formula  symmetry  functional  result
Ge2 P2 Sr1  No. 12  SCAN+rVV10  density of electronic states g(E) within roughly 0.4 eV on either side of the Fermi level 0.072 states/eV per atom
Al1 Zr2  No. 38  WC  density of electronic states g(E) within roughly 0.4 eV on either side of the Fermi level 0.842 states/eV per atom
Nb1 Se1 Ti1  No. 129  LDA  density of electronic states g(E) within roughly 0.4 eV on either side of the Fermi level 0.680 states/eV per atom
Nb1 O3 Sr1  No. 74  LDA  density of electronic states g(E) within roughly 0.4 eV on either side of the Fermi level 0.256 states/eV per atom
Mg1 Sr2 Zn1  No. 65  r²SCAN+D4  density of electronic states g(E) within roughly 0.4 eV on either side of the Fermi level 0.759 states/eV per atom
Nb1 Pt3 Ru6 Ta2  No. 12  LDA  density of electronic states g(E) within roughly 0.4 eV on either side of the Fermi level 0.749 states/eV per atom
Al6 Cu2 Fe3 Ru1  No. 107  r²SCAN  density of electronic states g(E) within roughly 0.4 eV on either side of the Fermi level 0.545 states/eV per atom; spin polarization around the Fermi energy -48.95 %; max. Γ phonon freq. (computed cell) 358.4 cm^-1; largest single-site spin moment (m_max) 2.162 μ_B; energy relative to the composition-weighted average of Fe2CuAl3 and Ru2CuAl3 in their P4/mmm forms 9.692 meV per atom
In1 Ni2 Sn1  No. 187  BLYP  density of electronic states g(E) within roughly 0.4 eV on either side of the Fermi level 0.512 states/eV per atom